Formula & Symmetry & Theory & Result \\
\hline
Ti2CN & P-6m2 & r²SCAN & volume per atom 11.5 Å³ per atom \\
Ca & Im-3m & PBEsol & density of states within about 0.2 eV of the Fermi energy 1.533 states/eV per atom; average electron speed at the Fermi level 3.023 10⁵ m/s; direction-averaged Drude plasma frequency 3.230 eV; product of resistivity and electron mean free path, averaged over directions 15.21 10⁻¹⁶ Ω m²; energy relative to the face-centred cubic (fcc) structure 15.65 meV/atom \\